DFT results

Task: estimate the PET-OMat-S (machine-learned potential) result for Sb4Bi3I3 (space group C2/m).
Answer: ΔH_f 0.0 eV per atom

Task: estimate the PET-OMat-S (machine-learned potential) result for Hf2Zr3Ga (space group P-6m2).
Answer: wavenumber of the lowest-lying optical phonon at the Brillouin zone centre (negative if imaginary) 40.62 1/cm

Q: What does MACE-MPA-0 (machine-learned potential) give for TiPtSi2 (space group P4/mmm)?
A: The ΔH_f is -0.6 eV per atom.

Q: What does MACE-MPA-0 (machine-learned potential) give for trigonal Pb₃C₂Ge (space group #156) (remark: without LO-TO splitting)?
A: The ω_max(Γ) is 418 1/cm.

Q: What does PBE give for rhombohedral ScVC₂ (space group #166) (-2.4% biaxial strain in the (10-10) plane)?
A: The cell parameter a is 3.085 angstrom, the unit cell dimension c is 15.04 angstrom, the theoretical density is 4.916 g/cc, the ⟨d_NN⟩ is 2.116 angstrom, the minimum distance from V to its nearest neighbors is 2.075 angstrom and the distance from vanadium to the furthest atom in its first coordination sphere is 2.115 angstrom.

Q: What does vdW-DF-cx give for rhombohedral Sc₂F₃Br₃ (space group #146) (remark: without LO-TO splitting)?
A: The ω_max(Γ) is 402 1/cm.

Q: What does PBEsol give for CdHg2Te3 (space group C2) (+1.5% uniaxial strain along [100])?
A: The cell parameter a is 7.908 angstrom, the unit-cell parameter b is 4.520 angstrom, the unit cell dimension c is 10.16 angstrom, the theoretical density is 8.206 g/cc, the ⟨d_NN⟩ is 2.748 angstrom and the minimum distance from Cd to its nearest neighbors is 2.805 angstrom.

Q: What does PET-OMAD-S+D3(BJ) (machine-learned potential) give for trigonal ordered WSe₁.₂₅Te₀.₇₅ (space group #156) (-3.6% biaxial strain in the (0001) plane)?
A: The strain energy per atom is 38.94 meV atom⁻¹ and the mean biaxial stress (tension positive) is -8.832 GPa.